Crystal & Case & Theory & Remark & ΔE$_a$,app (covered − clean), with gas-phase reference states [eV] \\
\hline
the reaction Ru(C6H6)(chd)* + O* → Ru(cyclo[CH2CHCHCHCHCH])(C6H6)* + OH* on Ru(0001) precovered with 7.5 O per nm² & 1.59 nm² cell, chd: 1,3-cyclohexadiene & RPBE//rev-vdW-DF2 & the clean surface's cell may differ in width & 0.27 \\